Computed values

## cobalt antimony sulfide(1 0 0) (space group #198), outermost layer SbS, subsurface Co, from the bulk band edges
r2SCAN meta-GGA results
electron affinity: 4.40 eV

## C28H28Cu2I2N6S2 (space group P-1), (001) surface, ending in 2 H (out of CH2) over half a plane of H, N, C, C, C, S (out of HS) and CH, from the bulk band edges
HSE06 hybrid DFT results
electron affinity: 2.50 eV

## C12H16AgBF4N4O2(1 1 1) (space group #81), outermost layer N (out of CN), subsurface 2 H (out of CH2N), half a layer of C, HF, H, C3H3, half a layer of H and CH, from the bulk band edges
HSE06 hybrid DFT results
electron affinity: 1.25 eV

## IrPdSr3O6(0 1 0) (space group #15), outermost layer Sr2O2, subsurface Sr, from the bulk band edges
HSE06 hybrid DFT results
electron affinity: 1.76 eV

## PbSnTe2 (space group R3m), (10-14) surface, ending in Te over Pb, from the bulk band edges
HSE06 hybrid DFT results
electron affinity: 3.51 eV

## CaMgGe2O6 (space group C2/c), (010) surface, ending in 2 O over Ca, from the bulk band edges
HSE06 hybrid DFT results
electron affinity: 3.32 eV

## Zn7MgO8(10-10) (space group #156), outermost layer MgZnO2, subsurface Zn2O2, from the bulk band edges
HSE06 hybrid DFT results
electron affinity: 3.69 eV

## LiBH4·H2O(1 0 0) (space group #14), outermost layer H, subsurface H and H, from the bulk band edges
HSE06 hybrid DFT results
electron affinity: 0.11 eV

## CdDyCsTe3(0 1 1) (space group #63), outermost layer Cd, subsurface Te, from the bulk band edges
r²SCAN+rVV10 results
remark: 4f levels left out
electron affinity: 3.04 eV

## Zr2Ru3Sb2 (space group R3m), (01-15) surface, ending in Ru over Zr and Ru, from the bulk band edges
r2SCAN meta-GGA results
electron affinity: 3.09 eV

## MgSnB2O6(10-14) (space group #148), outermost layer 2 O, subsurface MgSnB2O2, from the bulk band edges
HSE06 hybrid DFT results
electron affinity: 3.21 eV

## UNaP3O11(1 0 0) (space group #14), outermost layer 2 O, subsurface O, from the bulk band edges
HSE06 hybrid DFT results
electron affinity: 3.65 eV